Crystal  Case  Theory  Remark  Eckart tunnelling factor κ at 100 °C for the highest TS  Eckart tunnelling factor κ at 200 °C for the highest TS  Eckart tunnelling factor κ at 300 °C for the highest TS  Eckart tunnelling factor κ at 400 °C for the highest TS
H + IrF6 → HF + IrF5 (abstraction, gas phase)  -  ωB97M-V//ωB97X-D3(BJ)  spin-contaminated  1.1  1.1  1  1
the gas-phase reaction Hf(MeCp)2(CH3)2 + Si(OH)(NH2)3 → Hf(OSi(NH2)3)(MeCp)(CH3)2 + MeCpH  second reactant: a molecular model of a silanol on nitride; surface modeled: silicon nitride; MeCpH: 1-methylcyclopentadiene  ωB97M-V//ωB97X-D3(BJ)  -  3.5  2.1  1.6  1.4
vapor-phase ligand metathesis of BBr3 with SiH3N(CH3)2 giving BBr2N(CH3)2 and SiH3Br  -  ωB97M-V//ωB97X-D3(BJ)  -  1  1  1  1
the gas-phase abstraction Ni(dmap)2 + H → Ni(CH3N(CH2)CH2CH(CH3)O)(dmap) + H2  dmap: 1-dimethylamino-2-propoxide  ωB97M-V//ωB97X-D3(BJ)  spin-contaminated  3.8  2.2  1.7  1.5
gas-phase reaction SiCl3(CH2CH2CH3) + Si(OH)(OSiH3)3 → SiCl2(OH)(CH2CH2CH3) + SiCl(OSiH3)3  second reactant: a molecular model of a lone silanol; surface modeled: silica  ωB97M-V//ωB97X-D3(BJ)  -  1  1  1  1
gas-phase reaction HfI4 + SiH(OSiH3)3 → Hf(Si(OSiH3)3)I3 + HI  second reactant: a molecular model of a hydride; surface modeled: silica  ωB97M-V//ωB97X-D3(BJ)  another of the model's groups binds in the highest saddle, which may lie too low  1  1  1  1